We ran GW (G0W0 from HSE06) on Al3NO7 in R3m, no. 160 and found that its theoretical electronic band gap is 6.47 eV.
When Ti2CrCoPt2Al2 in P4mm, no. 99 is calculated with PBEsol+DMFT, the theoretical electronic band gap is 0.00 eV.
When BaIrSiO6 in P312, no. 149 (+4.5% shear strain between [0001] and [11-20]) is calculated with v2-sregTM, the theoretical electronic band gap is 0.00 eV.
When unstrained Ni3Ga (Cu3Au type, Pm-3m) is measured, the band gap is 0 eV (a metal, no gap). We ran HSE06 on Ni3Ga in I4/mmm (+1.5% uniaxial strain along [110], other dimensions held) and found that its theoretical electronic band gap is 0.00 eV.
We ran HSE06 on K2NaGeOF5 in I4mm, no. 107 (+1.5% biaxial strain in the (110) plane) and found that its theoretical electronic band gap is 5.30 eV.
When MnPd4Pt in C2/m, no. 12 (+3% biaxial strain in the (001) plane, other dimensions held) is calculated with HSE06, the theoretical electronic band gap is 0.00 eV.
Experimentally, unstrained Au (Fm-3m) has a band gap of 0 eV (a metal, no gap). We ran PBEsol on Au in Fm-3m, no. 225 (+2.4% uniaxial strain along [110]) and found that its theoretical electronic band gap is 0.00 eV.
When IrPt2CoAl4 in Cmmm, no. 65 is calculated with PBEsol, the theoretical electronic band gap is 0.00 eV.
When Zr4AlIn in Pm is calculated with HSE12s, the theoretical electronic band gap is 0.00 eV.
We ran PBEsol on KNaLiCu3P2 in R3m, no. 160 and found that its theoretical electronic band gap is 0.35 eV.
When V5S4Se6 in P3m1 (-2.4% uniaxial strain along [1-100]) is calculated with HSE06+D3(BJ), the theoretical electronic band gap is 0.00 eV.
When Pb3Si3N8 in P-6 (+0.8% biaxial strain in the (0001) plane) is calculated with GW (G0W0 from r2SCAN), the theoretical electronic band gap is 1.01 eV.